Computed values

Q: What does PBE+D3(BJ) give for BiSb3SeTe5 (Cm, No. 8) (+1.2% equibiaxial strain in (100))?
A: The lattice constant a is 19.68 Å, the lattice constant b is 4.307 Å, the lattice constant c is 7.472 Å, the density is 6.824 g/cm³, the mean distance to the nearest neighbour is 2.983 Å and the shortest distance from Sb to its first shell of neighbours is 2.823 Å.

Q: What does GGA-PBEsol give for Hf2ZrTiO8 (Cmmm) (-2.4% biaxial strain in the (010) plane)?
A: The lattice constant a is 6.575 Å, the lattice constant b is 6.809 Å, the lattice constant c is 6.152 Å, the density is 7.525 g/cm³, the mean distance to the nearest neighbour is 1.987 Å and the shortest distance from Zr to its first shell of neighbours is 2.058 Å.

Task: estimate the GGA-PBE result for Ti8C5 (R-3m, No. 166) (-2.4% equibiaxial strain in (0001)).
Answer: lattice constant a 5.987 Å, lattice constant c 15.07 Å, density 4.718 g/cm³, mean distance to the nearest neighbour 2.096 Å, shortest distance from C to its first shell of neighbours 2.088 Å and longest distance from C to its first shell of neighbours 2.142 Å
In experiments on unstrained Ti8C5 (trigonal ordered, R-3m), a = 6.115, c = 14.9 Å.

Q: What does GGA-PBEsol give for hexagonal La2O3 (P-3m1) (+1% uniaxial strain along [11-20])?
A: The lattice constant a is 3.897 Å, the lattice constant c is 6.021 Å, the density is 6.777 g/cm³, the mean distance to the nearest neighbour is 2.413 Å, the shortest distance from La to its first shell of neighbours is 2.351 Å and the longest distance from La to its first shell of neighbours is 2.718 Å.
Experiment gives unstrained La2O3 (P-3m1) a density of 6500 kg/m³, or 6.5 g/cm³. Experiment gives unstrained La2O3 (hexagonal, P-3m1) a = 3.937, c = 6.13 Å.

Task: estimate the r²SCAN+rVV10 result for NbWSe4 (P-6m2, No. 187) (under uniaxial strain of -4.5% in the [1-100] direction).
Answer: lattice constant a 3.280 Å, lattice constant c 13.08 Å, density 7.843 g/cm³, mean distance to the nearest neighbour 2.530 Å, shortest distance from Se to its first shell of neighbours 2.509 Å and longest distance from Se to its first shell of neighbours 2.585 Å

Task: estimate the PBE+D3(BJ) result for MoW3S8 (Imm2, No. 44) (under uniaxial strain of +2.4% in the [001] direction).
Answer: lattice constant a 3.138 Å, lattice constant b 24.14 Å, lattice constant c 5.592 Å, density 7.086 g/cm³, mean distance to the nearest neighbour 2.405 Å and shortest distance from Mo to its first shell of neighbours 2.401 Å

Q: What does r2SCAN meta-GGA give for TaNbN2 (P3m1)?
A: The lattice constant a is 2.962 Å, the lattice constant c is 16.82 Å, the density is 11.77 g/cm³ and the mean distance to the nearest neighbour is 2.207 Å.

Task: estimate the GGA-PBE result for V3Cu3B (Fd-3m, No. 227).
Answer: lattice constant a 11.09 Å